Calculated properties

1. Tm2Te5 (Cmcm): r2SCAN+rVV10 ε′(633 nm) -0.22, imaginary part of the dielectric constant at a wavelength of 633 nm 3.3
2. Y6SbAs2P3 (C2/m): DFT-r2SCAN ε′(633 nm) 7.8, imaginary part of the dielectric constant at a wavelength of 633 nm 10
3. CaRhAs (P213): DFT-r2SCAN ε′(633 nm) -0.72, imaginary part of the dielectric constant at a wavelength of 633 nm 18
4. Cu4Au (I4/m): DFT-r2SCAN ε′(633 nm) -10, imaginary part of the dielectric constant at a wavelength of 633 nm 9.2
5. CaIn5Bi2 (Pbam): r2SCAN+rVV10 ε′(633 nm) -24, imaginary part of the dielectric constant at a wavelength of 633 nm 28
6. AgCuGe2Te4 (Fmm2): r2SCAN+rVV10 ε′(633 nm) 7.0, imaginary part of the dielectric constant at a wavelength of 633 nm 6.2
7. MnCrN2 (I-42d): DFT-r2SCAN ε′(633 nm) 10, imaginary part of the dielectric constant at a wavelength of 633 nm 18
8. IrGaAl4 (I41/amd): DFT-r2SCAN ε′(633 nm) -1.1, imaginary part of the dielectric constant at a wavelength of 633 nm 8.4
9. ZrTiTe4 (C2/m): r2SCAN+rVV10 ε′(633 nm) 2.4, imaginary part of the dielectric constant at a wavelength of 633 nm 7.2
10. MgHfGa (P63/mmc): DFT-r2SCAN ε′(633 nm) 7.0, imaginary part of the dielectric constant at a wavelength of 633 nm 19
11. V8GaC4 (C2/m): DFT-r2SCAN ε′(633 nm) 2.1, imaginary part of the dielectric constant at a wavelength of 633 nm 23
12. Sc2CoPd (P4/mmm): DFT-r2SCAN ε′(633 nm) -3.3, imaginary part of the dielectric constant at a wavelength of 633 nm 17